First-principles data

HSE06 on r²SCAN geometries predicts that the 24 Zn atoms in InGaZnO4 quenched into the amorphous state at 3 K ps⁻¹ (defect-free quenched configuration #7) (remark: such values missed their lab check; a learned potential made the glass) has an avg. ⁶⁷Zn QCC magnitude (C_Q, all sites) of 21.6 MHz, a mean abs(C_Q) of ⁶⁷Zn (21 sites, Zn–O CN = 4) of 22.5 MHz and a mean abs(C_Q) of ⁶⁷Zn (3 sites, Zn–O CN = 5) of 15.7 MHz.

LAK on r²SCAN geometries gives the 36 Zn atoms in amorphous In-Ga-Zn oxide (In:Ga:Zn = 1:1:2) (defect-free, quenched sample 1) (remark: such values missed their lab check; a learned potential made the glass) an avg. ⁶⁷Zn QCC magnitude (C_Q, all sites) of 23.3 MHz, a mean abs(C_Q) of ⁶⁷Zn (30 sites, Zn–O CN = 4) of 21.9 MHz and a mean abs(C_Q) of ⁶⁷Zn (4 sites, Zn–O CN = 5) of 20.2 MHz.

r²SCAN with semicore states gives the 14 Zn atoms in amorphous mixed oxide of indium, gallium and zinc in the atomic proportions 2:2:1 (defect-free quenched configuration #2) (remark: such values missed their lab check; a learned potential made the glass) an avg. ⁶⁷Zn QCC magnitude (C_Q, all sites) of 20.3 MHz, a mean abs(C_Q) of ⁶⁷Zn (11 sites, Zn–O CN = 4) of 22.1 MHz and a mean abs(C_Q) of ⁶⁷Zn (3 sites, Zn–O CN = 5) of 13.7 MHz.

LAK on r²SCAN geometries gives the 24 Zn atoms in amorphous In-Ga-Zn oxide (In:Ga:Zn = 3:1:2) (defect-free, quenched sample 4) (remark: such values missed their lab check; a learned potential made the glass) an avg. ⁶⁷Zn QCC magnitude (C_Q, all sites) of 21.2 MHz, a mean abs(C_Q) of ⁶⁷Zn (18 sites, Zn–O CN = 4) of 21.6 MHz and a mean abs(C_Q) of ⁶⁷Zn (6 sites, Zn–O CN = 5) of 20.0 MHz.